[B3LYP-D4/C-PCM] aqueous species Si(OH)3–SiH2SiH3, dash indicates the target bond, before onset of attack: Si-Si bond distance (bond to the leaving group) = 2.338 Å
[ωB97X-D3(BJ)] silyl-transfer reaction SiH2I2 + SiHCl3 → SiHI2SiCl3 + H2 in the gas phase: Si-Si distance (new bond in the first product) = 2.31 Å, Si-Si Mayer bond order (new bond in the first product) = 0.91, Hirshfeld (stockholder) charge on the silicon atom at the site of reaction in the first product = 0.15 e, internuclear distance R(H–H) of the bond created in the second product = 0.76 Å, Mayer BO (new H-H bond, product 2) = 1.00
[B3LYP-D4/C-PCM] the second transition state in the aqueous oxidation of the Si-Si bond of SiF3-SiH3 (a cluster model of silicon) by H2O2 with NH3, 3 further explicit waters, etchant at 1 mol/L, its parts already together, multistep oxidation; at this point: H transfer: Si-Si bond distance (bond to the leaving group) = 2.353 Å, abs(ν_imag) = 588 1/cm
[B3LYP-D4/C-PCM] first transition state in the aqueous oxidation of the Si-Si bond of SiF2-Si on an edge of a ten-atom cage cut from silicon and capped with H, as on a (100) face (a cluster model of silicon) by H2O2 with HF, 3 further explicit waters, etchant at 1 mol/L, its parts already together, multistep oxidation; at this point: Si-O forms and H transfer: Si-Si bond distance (bond to the leaving group) = 2.361 Å, abs(ν_imag) = 498 1/cm, Si-O distance (forming bond) = 2.011 Å, ∠(forming bond, bond to LG) = 86 deg
[B3LYP-D4/C-PCM] first transition state in the aqueous cleavage of the Si-Si bond of SiH3-SiH3 (a cluster model of silicon) by OH⁻, no further explicit waters, etchant at 1 mol/L, associative path; at this point: Si-O forms (remark: the vibrations don't confirm a saddle): Si-Si bond distance (bond to the leaving group) = 2.334 Å, abs(ν_imag) = 22 1/cm, Si-O distance (forming bond) = 2.924 Å, ∠(forming bond, bond to LG) = 68 deg
[B3LYP-D4/C-PCM] the intermediate in the aqueous oxidation of the Si-Si bond of Si(SiH3)3-SiH3 (a cluster model of silicon) by ClO⁻, 3 further explicit waters, etchant at 1 mol/L, multistep oxidation; at this point: with the bond whole: Si-Si bond distance (bond to the leaving group) = 2.354 Å
[B3LYP-D4/C-PCM] second transition state in the aqueous oxidation of the Si-Si bond of SiH2(NH2)-SiH3 (a cluster model of silicon-rich nitride) by H2O2, 3 further explicit waters, etchant at 1 mol/L, multistep oxidation; at this point: Si-O forms and Si-O breaks: Si-Si bond distance (bond to the leaving group) = 2.338 Å, abs(ν_imag) = 58 1/cm, Si-O distance (forming bond) = 2.990 Å, ∠(forming bond, bond to LG) = 47 deg
[B3LYP-D4/C-PCM] second transition state in the aqueous cleavage of the Si-Si bond of Si(OH)3-Si(OH)3 (a cluster model of silicon) by water, 3 further explicit waters, in pure water, associative path; at this point: Si-Si breaks: Si-Si bond distance (bond to the leaving group) = 2.890 Å, abs(ν_imag) = 141 1/cm